Calculated properties

DFT (r2SCAN) gives ordered V$_3$Sn$_{0.5}$Ge$_{0.5}$ (Pm-3) an E$_{form}$ of -0.2 eV atom⁻¹.
DFT (r2SCAN) gives ScLi$_3$As$_2$ (P-3m1) an E$_{form}$ of -1.1 eV atom⁻¹.
DFT (r2SCAN) predicts that GaZn$_5$Ag$_4$ (P4/mmm) has an E$_{form}$ of 0.0 eV atom⁻¹.
DFT (r2SCAN) gives Ga$_4$Ir$_2$ZrY (Amm2) an E$_{form}$ of -0.8 eV atom⁻¹.
DFT (r2SCAN) predicts that AgPd$_4$Mn$_3$ (Pmmm) has an E$_{form}$ of -0.4 eV atom⁻¹.
r2SCAN+U gives RhFeAc$_2$O$_6$ (P2$_1$/c) an E$_{form}$ of -2.7 eV atom⁻¹.
r2SCAN+rVV10 gives Na2TlBiBr6 (R3) an E$_{form}$ of -1.2 eV atom⁻¹.
r2SCAN+rVV10 gives C$_{26}$H$_{42}$Si$_2$ (P-1) an E$_{form}$ of 0.0 eV atom⁻¹.
DFT (r2SCAN) gives ScZrZn2 (P4/mmm) an E$_{form}$ of -0.4 eV atom⁻¹.
DFT (r2SCAN) gives Sc4CoAl (F-43m) an E$_{form}$ of -0.3 eV atom⁻¹.
DFT (r2SCAN) predicts that Nb2Ni2Zn (P4/mbm) has an E$_{form}$ of -0.2 eV atom⁻¹.
r2SCAN+U+rVV10 gives MoSe$_2$Cl$_{12}$ (Fdd2) an E$_{form}$ of -0.7 eV atom⁻¹.
DFT (r2SCAN) gives InAu$_5$Ag$_5$ (P-1) an E$_{form}$ of 0.0 eV atom⁻¹.
r2SCAN+rVV10 gives Hg$_5$FrCl$_{11}$ (C2/m) an E$_{form}$ of -1.0 eV atom⁻¹.
DFT (r2SCAN) gives Al$_2$InMg$_5$ (I4/mcm) an E$_{form}$ of 0.0 eV atom⁻¹.
DFT (r2SCAN) gives ordered Fr$_2$K$_{0.5}$Li$_{0.5}$GaF$_6$ (R-3m) an E$_{form}$ of -3.1 eV atom⁻¹.
DFT (r2SCAN) gives Y2Ni3AuSi4 (P-4m2) an E$_{form}$ of -0.8 eV atom⁻¹.
r2SCAN+U predicts that Mn$_3$Li$_2$TeO$_8$ (C2/c) has an E$_{form}$ of -1.9 eV atom⁻¹.
DFT (r2SCAN) predicts that Al$_2$Pt$_7$CaBa$_2$ (R-3m) has an E$_{form}$ of -1.0 eV atom⁻¹.
r2SCAN+U predicts that Co$_3$MgBiO$_8$ (R-3m) has an E$_{form}$ of -1.4 eV atom⁻¹.
DFT (r2SCAN) gives HgAuMgSc (F-43m) an E$_{form}$ of -0.6 eV atom⁻¹.
DFT (r2SCAN) predicts that hexagonal gadolinium(III) chloride has an E$_{form}$ of -2.6 eV atom⁻¹. As measured, GdCl3 (P63/m) has a formation enthalpy of -1005.3 kJ/mol, or -2.6048 eV/atom (298 K).
DFT (r2SCAN) gives Al$_5$Ag$_6$Mg (Cmmm) an E$_{form}$ of 0.0 eV atom⁻¹.
DFT (r2SCAN) gives CuCoLa$_4$ (P2$_1$/m) an E$_{form}$ of 0.0 eV atom⁻¹.
r2SCAN+rVV10 gives C$_{11}$H$_{12}$Cl$_2$N$_2$OS$_2$ (P-1) an E$_{form}$ of -0.1 eV atom⁻¹.
DFT (r2SCAN) gives LiCa4F10 (C2/m) an E$_{form}$ of -3.8 eV atom⁻¹.
DFT (r2SCAN) gives Ca$_3$Ga$_3$TaSi$_2$O$_{14}$ (catangasite) (P321) an E$_{form}$ of -2.9 eV atom⁻¹.
DFT (r2SCAN) gives Sn$_5$Pd$_2$Mg$_4$ (P2/m) an E$_{form}$ of -0.3 eV atom⁻¹.
r2SCAN+rVV10 predicts that Bi$_4$ZrScY$_2$ (P2/m) has an E$_{form}$ of -0.9 eV atom⁻¹.
DFT (r2SCAN) gives ordered Sr$_{0.75}$Ca$_{0.25}$TiO$_3$ (C2) an E$_{form}$ of -3.4 eV atom⁻¹.
DFT (r2SCAN) gives Sn$_4$Au$_3$PdSr$_2$ (P-4m2) an E$_{form}$ of -0.6 eV atom⁻¹.
DFT (r2SCAN) gives GaPdNaO$_4$ (Imma) an E$_{form}$ of -1.4 eV atom⁻¹.